51R-SiC (R3m); MS2 (remark: doubtful: it includes the strain energy of another functional's geometry); ΔH_f -0.27 eV atom⁻¹; vs observed: SiC (phase not stated): formation enthalpy -65.3 kJ/mol (298 K, marked uncertain)
CdHgBr2I2 (Pmm2); PBE+D3(BJ)+SOC; ΔH_f -0.86 eV atom⁻¹
Zr2TiS3Se3 (P3m1); LDA; ΔH_f -1.42 eV atom⁻¹
Pd2Ni5 (C2/m), FM; AM05; ΔH_f 0.05 eV atom⁻¹
SbVS4 (P-6m2); r2SCAN (remark: doubtful: it includes the strain energy of another functional's geometry); ΔH_f -0.38 eV atom⁻¹
In3P2Sb (C222); PET-OMAD-S (machine-learned potential); ΔH_f -0.13 eV atom⁻¹
Sn2Si3C4Ge (Cm); PBEsol (remark: doubtful: it relaxed to a cell whose proportions differ from the given one's by over 8%); ΔH_f 0.45 eV atom⁻¹
PbBi2Te4 (I-4m2); PBE; ΔH_f -0.16 eV atom⁻¹; vs observed: PbBi2Te4 (R-3m): formation enthalpy -150 kJ/mol
Mn2InSb (P-6m2); rSCAN (remark: doubtful: it includes the strain energy of another functional's geometry); ΔH_f 0.00 eV atom⁻¹
SrCaNi2O4 (Pmmm); PBE+U; ΔH_f -2.02 eV atom⁻¹
Hf2CTe2 (I4/mmm); MACE-MPA-0 (machine-learned potential) (remark: doubtful: it includes the strain energy of another functional's geometry); ΔH_f -0.56 eV atom⁻¹
Ag2Cu3 (R-3m); PBEsol; ΔH_f 0.10 eV atom⁻¹
BaSmNi2O5 (P4/mmm); PBE+U; ΔH_f -2.30 eV atom⁻¹
Ni2Cu3Ag3 (P-6m2); PET-OMat-S (machine-learned potential); ΔH_f 0.27 eV atom⁻¹
Cs3KAg2As2 (Pm); PET-OMat-S (machine-learned potential); ΔH_f -0.37 eV atom⁻¹
ReSTe (R3m); PBE+D3(BJ); ΔH_f -0.10 eV atom⁻¹
VOs2Al (Fm-3m); r2SCAN+rVV10; ΔH_f -0.59 eV atom⁻¹
PbRuO3 (Pm-3m); PBEsol; ΔH_f -1.02 eV atom⁻¹
Fe3GaBi (R-3m); r2SCAN (remark: doubtful: it includes the strain energy of another functional's geometry); ΔH_f 0.16 eV atom⁻¹
TaWS8 (P422); PBE; ΔH_f -0.37 eV atom⁻¹
Ag5Ge2 (R-3m); r2SCAN (remark: doubtful: it includes the strain energy of another functional's geometry); ΔH_f 0.19 eV atom⁻¹
Ag2Pb2Ni3O6 (P-31m); PBE+U; ΔH_f -0.69 eV atom⁻¹
TiPtS4 (P2/m); rev-vdW-DF2; ΔH_f -0.90 eV atom⁻¹
Ru4Co3 (R-3m); PBE (remark: doubtful: it includes the strain energy of another functional's geometry); ΔH_f 0.20 eV atom⁻¹
Sc2Ge2Te5 (P-3m1), P-3m1 ordered phase, 14% dissimilar pairs; PET-OMAD-S (machine-learned potential) (remark: doubtful: it includes the strain energy of another functional's geometry); ΔH_f -0.69 eV atom⁻¹
Zr2TiSiO8 (Cmmm); AM05 (remark: doubtful: it includes the strain energy of another functional's geometry); ΔH_f -3.06 eV atom⁻¹
Ni3InSn (Pnma); PBE; ΔH_f -0.19 eV atom⁻¹
In2NAs (P3m1); PBEsol; ΔH_f 0.12 eV atom⁻¹
TiSnS3Se (P3m1); MACE-MPA-0 (machine-learned potential) (remark: doubtful: it includes the strain energy of another functional's geometry); ΔH_f -0.75 eV atom⁻¹
CuCo2As2O8 (P1); PBE+U; ΔH_f -1.50 eV atom⁻¹
BaMnOF4 (Fdd2); PBE+U; ΔH_f -3.04 eV atom⁻¹
PdWS2Se2 (P2/m); r2SCAN+rVV10 (remark: doubtful: it includes the strain energy of another functional's geometry); ΔH_f -0.33 eV atom⁻¹